LDA gives Mo5Se9Te (Cm, #8) (remark: doubtful: it includes the strain energy of another functional's geometry) a formation energy of -0.6 eV per atom. r2SCAN gives the strontium hafnium zirconium antimonide Sr2HfZrSb4 (P2/m, #10) a cell volume per atom of 30 Å³/atom. HSE06 gives the intermetallic V3Mo(110) surface (Fm-3m, #225) (6.4 Å film) (remark: doubtful: it includes the strain energy of another functional's geometry) a surface formation energy of 2.9 J m-2. HSE06 gives substitutional iron in α-tin (Fd-3m, #227) (3.12% Fe) (remark: doubtful) a spin polarization near the Fermi level of 34.59 % and a net μ_spin per cell of 4.846 Bohr magnetons. PBEsol+SOC predicts that a substitutional phosphorus impurity at the selenium site in neptunium selenide Np3Se4 (I-43d, #220) (12.5% P) has a mean density of states in a window of roughly ±0.4 eV centred on EF of 2.219 states/eV per atom, a net μ_spin per cell of 22.13 Bohr magnetons, a maximum local spin moment of 3.507 Bohr magnetons and a maximum absolute m_orb over all atomic sites of 3.031 Bohr magnetons. MS1 predicts that a neutral vacant palladium site in a sheet of platinum palladium selenide Pt3PdSe8 (48-atom cell) has a calculated largest spacing between adjacent energy levels near the Fermi level of 0.465 eV and a calculated HOMO-LUMO gap of 0.465 eV. r2SCAN predicts that C substituting for As (site 2 of 3) in InGa6As7 (R3) (1 in 14) has a substitution energy of 2.7 eV. r2SCAN gives the Cu2HfSe2Te(110) surface (C2/m, #12) (3.8 Å film) an electron affinity of 4.4 eV.